low-density a-InGaZnO4 (ρ = 5.24 g/cm³), O atom (bonded to 2 In and 1 Ga at 1.81 to 2.31 Å), non-defective cell, melt-quench realization 3
functional: HSE06 on r²SCAN geometries
remark: such values missed their lab check; a learned potential made the glass
nuclear quadrupole coupling constant C_Q of ¹⁷O: 5.74 MHz